First-principles data

HSE06-D3(BJ) predicts that the band of the Si-O stretch of O bonded to Hf and Si (mixed with the Hf-O stretch of O bonded to Hf and Si; one mode per cell) at the reacting site after the step O-HfCl3* + H2O2 → O-HfCl2(OOH)* + HCl (earlier: HfCl4 binds at O-H and loses Cl as HCl) on (101) surface of α-cristobalite SiO2 with 4.9 Q³ silanols/nm² (1.6 nm² cell) (remark: the product may have lower forms) has a mean internuclear distance r of the bonds taking part in the stretch of 1.616 angstrom.